{"formula": "NbW3Se6Te2", "sg": "P3m1, #156", "case": "As substitutional on Te (site 1 of 2), 1 in 6", "xc": "rev-vdW-DF2", "DOS near E_F (about ±0.4 eV) [states/eV per atom]": 0.419}
{"formula": "Rh6BSn4", "sg": "P6_3/mmc, #194", "case": "Ga substitutional on B, 1 in 4", "xc": "hybrid DFT (HSE06)", "DOS near E_F (about ±0.4 eV) [states/eV per atom]": 0.199}
{"formula": "Mn4RuCo3", "sg": "Pmmm, #47", "case": "Zn substitutional on Co (site 1 of 2), 1 in 12", "xc": "r2SCAN+rVV10", "DOS near E_F (about ±0.4 eV) [states/eV per atom]": 0.744, "spin polarization ratio near the Fermi energy [%]": 53.80, "total spin magnetic moment of the cell [μB]": 63.75, "highest spin moment of any atom [μB]": 3.308}
{"formula": "Hf4NiAl", "sg": "I422, #97", "case": "Ge substitutional on Al, 1 in 4", "xc": "SG4", "DOS near E_F (about ±0.4 eV) [states/eV per atom]": 1.088}
{"formula": "Pu2Ni2Sn", "sg": "P4/mbm, #127", "case": "Co substitutional on Ni, 25% Co", "xc": "DFT (PBEsol)", "remark": "not the ground state; doubtful", "DOS near E_F (about ±0.4 eV) [states/eV per atom]": 2.604, "spin polarization ratio near the Fermi energy [%]": 78.34, "total spin magnetic moment of the cell [μB]": 19.57, "highest spin moment of any atom [μB]": 4.617}
{"formula": "ScHf2Co4Si4", "sg": "C2/m, #12", "case": "neutral Hf antisite on the Co site, 33-atom cell", "xc": "r2SCAN+rVV10", "DOS near E_F (about ±0.4 eV) [states/eV per atom]": 0.516}
{"formula": "Mn3AuN", "sg": "Pm-3m, #221", "case": "As substitutional on N, 1 in 8", "xc": "vdW-DF-C09", "remark": "not the ground state", "DOS near E_F (about ±0.4 eV) [states/eV per atom]": 0.591, "spin polarization ratio near the Fermi energy [%]": -15.74, "total spin magnetic moment of the cell [μB]": 79.63, "highest spin moment of any atom [μB]": 3.369}
{"formula": "infinite-layer SrCuO2", "sg": "P4/mmm, #123", "xc": "r2SCAN+SOC", "DOS near E_F (about ±0.4 eV) [states/eV per atom]": 0.184}
{"formula": "BaPdGa", "sg": "P2_13, #198", "xc": "hybrid DFT (HSE06)", "DOS near E_F (about ±0.4 eV) [states/eV per atom]": 0.567}
{"formula": "CrIr2Rh", "sg": "I-4m2", "case": "neutral Ir vacancy (site 1 of 2), 32-atom cell", "xc": "r2SCAN+rVV10", "DOS near E_F (about ±0.4 eV) [states/eV per atom]": 0.947, "spin polarization ratio near the Fermi energy [%]": 16.03, "highest spin moment of any atom [μB]": 2.778}
{"formula": "VPt3", "sg": "P6_3/mmc, #194", "case": "Cu substitutional on Pt, 1 in 18", "xc": "HISS", "remark": "doubtful: the cells may be in different spin or electronic states, so their differences needn't come from the stated change", "DOS near E_F (about ±0.4 eV) [states/eV per atom]": 0.451, "spin polarization ratio near the Fermi energy [%]": 25.36, "total spin magnetic moment of the cell [μB]": 9.585, "highest spin moment of any atom [μB]": 1.947}
{"formula": "Au10Zn2Bi", "sg": "P-1, #2", "case": "Ga substitutional on Zn (site 1 of 2), 1 in 4", "xc": "DFT (r2SCAN)", "DOS near E_F (about ±0.4 eV) [states/eV per atom]": 0.315}